Computed values

When CuInB2C2 [P-3m1, No. 164] (under 3 GPa pressure) is calculated with PBE, the density of states N(E) averaged over approximately EF ± 0.2 eV is 0.189 states/eV per atom.
We ran PBEsol on PbFe2SnO6 [P4/mmm, No. 123] (under 1.5 GPa pressure) and found that its density of states N(E) averaged over approximately EF ± 0.2 eV is 0.366 states/eV per atom, its spin polarization near the Fermi level is 5.68 % and its maximum site-projected spin moment is 2.589 μ_B.
We ran PBEsol on RuCu3 [P4/mmm, No. 123] (applied [110]–[001] shear of +3%) and found that its density of states N(E) averaged over approximately EF ± 0.2 eV is 0.798 states/eV per atom, its average vF is 4.245 10⁵ m/s, its E(ε) − E(0) is 3.520 meV atom⁻¹ and its shearing stress is 3.147 GPa.
We ran r2SCAN on SmMn2Si2 [I4/mmm, No. 139] (-1% biaxial strain parallel to (001)) and found that its density of states N(E) averaged over approximately EF ± 0.2 eV is 1.304 states/eV per atom, its spin polarization near the Fermi level is 40.24 % and its maximum site-projected spin moment is 5.354 μ_B.
We ran PBE+D3(BJ) on WZrS4 [P-6m2, No. 187] (at the lattice parameters of WMoS4) (remark: doubtful) and found that its density of states N(E) averaged over approximately EF ± 0.2 eV is 0.185 states/eV per atom.
When PbCdSSe [Pmm2] is calculated with WC, the density of states N(E) averaged over approximately EF ± 0.2 eV is 0.103 states/eV per atom.
When HfRh3 [Pm-3m, No. 221] (under 4 GPa pressure) is calculated with SCAN, the density of states N(E) averaged over approximately EF ± 0.2 eV is 0.746 states/eV per atom and the average vF is 4.844 10⁵ m/s.
We ran PBE on TaNbC2 [P-6m2, No. 187] and found that its density of states N(E) averaged over approximately EF ± 0.2 eV is 0.450 states/eV per atom and its average vF is 5.921 10⁵ m/s.
We ran PW91 on InSn [Pm-3m, No. 221] and found that its density of states N(E) averaged over approximately EF ± 0.2 eV is 0.524 states/eV per atom, its average vF is 12.89 10⁵ m/s, its elastic stiffness c11 is 34.48 GPa, its elastic stiffness c12 is 44.90 GPa and its elastic stiffness c44 is 11.02 GPa.
When Re2STe3 [P3m1, No. 156] is calculated with rVV10, the density of states N(E) averaged over approximately EF ± 0.2 eV is 1.105 states/eV per atom.
When MoGaAs [I4mm] (-0.8% biaxial strain in the (110) plane) is calculated with PBE, the density of states N(E) averaged over approximately EF ± 0.2 eV is 0.207 states/eV per atom and the average vF is 3.549 10⁵ m/s.
When GaAlNAs [P-6m2, No. 187] is calculated with r2SCAN (remark: doubtful), the density of states N(E) averaged over approximately EF ± 0.2 eV is 0.100 states/eV per atom.
When simple cubic Bi is calculated with r2SCAN, the density of states N(E) averaged over approximately EF ± 0.2 eV is 0.549 states/eV per atom.
When Ta2CS [R-3m] (-1.2% biaxial strain in the (10-10) plane) is calculated with r2SCAN, the density of states N(E) averaged over approximately EF ± 0.2 eV is 0.364 states/eV per atom, the average vF is 5.561 10⁵ m/s, the E(ε) − E(0) is 5.188 meV atom⁻¹ and the mean in-plane stress (negative in compression) is -5.039 GPa.
We ran PBE on Pt2GeSi [P21/m] and found that its density of states N(E) averaged over approximately EF ± 0.2 eV is 0.265 states/eV per atom.
We ran AM05 on cubic NbC (at the lattice parameters of NbN) and found that its density of states N(E) averaged over approximately EF ± 0.2 eV is 0.341 states/eV per atom and its average vF is 8.536 10⁵ m/s.
We ran TPSS on SrInVO4 [I4mm, No. 107] (under 5 GPa pressure) (remark: doubtful: the average over energy may be far from the value at the Fermi level itself, and can even change the other way) and found that its density of states N(E) averaged over approximately EF ± 0.2 eV is 0.359 states/eV per atom.
We ran WC on CoAg [P-6m2, No. 187] and found that its density of states N(E) averaged over approximately EF ± 0.2 eV is 1.132 states/eV per atom, its average vF is 3.037 10⁵ m/s, its spin polarization near the Fermi level is -73.99 % and its maximum site-projected spin moment is 1.791 μ_B.
When BaSrRu2O6 [Amm2, No. 38] (+0.5% biaxial strain parallel to (010)) is calculated with PBEsol, the density of states N(E) averaged over approximately EF ± 0.2 eV is 0.625 states/eV per atom, the E(ε) − E(0) is 0.624 meV atom⁻¹ and the mean in-plane stress (negative in compression) is 1.836 GPa.
We ran r2SCAN on SnSi2 [I4/mmm, No. 139] and found that its density of states N(E) averaged over approximately EF ± 0.2 eV is 0.453 states/eV per atom.
When W3Ta5 [P2/m, No. 10] (at the lattice parameters of W3Mo5) is calculated with LDA, the density of states N(E) averaged over approximately EF ± 0.2 eV is 0.694 states/eV per atom.
We ran PBEsol on Ni3Ag3Sn2 [Pmm2, No. 25] (at the lattice parameters of Ni3Pd3Sn2) and found that its density of states N(E) averaged over approximately EF ± 0.2 eV is 0.515 states/eV per atom.
We ran SCAN on PbZn2PSb [P4mm, No. 99] (remark: doubtful) and found that its density of states N(E) averaged over approximately EF ± 0.2 eV is 0.393 states/eV per atom.
When Pt6GeSb [I4mm, No. 107] is calculated with WC, the density of states N(E) averaged over approximately EF ± 0.2 eV is 0.679 states/eV per atom.